* one F atom on suspended graphene containing a double vacancy with its 4 rim C atoms replaced by N, at its landing site: rev-vdW-DF2 on r2SCAN+rVV10 geometries (remark: the spin state depends on the k-mesh) total magnetic moment μ_tot (spin contribution) 0.90 μB
* O interstitial near the amorphous HfO2/amorphous SiO2 interface, site in a-HfO2 at 6.0 Å from interface no. 1, bound to 2 O in the +2 state and to 3 Hf in the -2 state: HSE (remark: one site in one model) net spin polarization N↑ − N↓ in charge state +2 0.00 μB, minimum bond length at the O atom (O–O bond), charge state +2 1.411 angstrom, net atomic charge on the O atom from IAO population analysis, charge state +2 -0.03 e
* a Ga vacancy near the interface of Al2O3 on Ga-terminated GaAs(001), 9.0 Å into the GaAs from interface 2, the lower cation-terminated (001) face of GaAs against Al2O3, at a site bonded to 4 As: HSE (remark: one site in one model; the defect moves or rebonds away from this site) net spin polarization N↑ − N↓ in charge state +1 0.00 μB, minimum As–As distance across the vacancy (q = +1) 2.47 angstrom
* As vacancy near the interface of pseudomorphic Al0.25Ga0.75As on GaAs(001), depth 6.4 Å in GaAs from interface 1, 4 Ga nearest neighbours: HSE (remark: one site in one model) net spin polarization N↑ − N↓ in charge state +1 0.00 μB, minimum Ga–Ga distance across the vacancy (q = +1) 2.96 angstrom
* O_i at the a-SiO2/a-InGaZnO4 interface (model no. 2), distance to interface 2 = 0.4 Å, in a-SiO2, CN(O) = 2 at q = +2, CN(Si) = 1 and CN(Zn) = 2 at q = -2: HSE (remark: one site in one model; the defect moves or rebonds away from this site) net spin polarization N↑ − N↓ in charge state -2 0.00 μB, nearest-neighbour distance of the O atom (O–Si), q = -2 1.816 angstrom, net atomic charge on the O atom from IAO population analysis, charge state -2 -1.19 e
* Al vacancy near the interface of Si3N4 on the polar faces of Al0.25Ga0.75N, interface 1 (Si3N4 against metal-polar (0001) Al0.25Ga0.75N), 5.8 Å into Al0.25Ga0.75N, bonded to 4 N: HSE (remark: one site in one model) net spin polarization N↑ − N↓ in charge state -3 0.00 μB, minimum N–N distance across the vacancy (q = -3) 3.53 angstrom
* Mg on Ga's site with added H near the interface of amorphous Al2O3 on β-Ga2O3(-201), depth 2.2 Å in β-Ga2O3 (from interface 1): HSE (remark: one site in one model; its depth differs with its charge) net spin polarization N↑ − N↓ in charge state 0 0.00 μB
* O vacancy near the amorphous Y2O3/amorphous SiO2 interface, distance to interface 1 = 4.3 Å, in a-SiO2, Si coordination number 2: HSE (remark: one site in one model) net spin polarization N↑ − N↓ in charge state 0 0.00 μB, minimum Si–Si distance across the vacancy (q = 0) 2.39 angstrom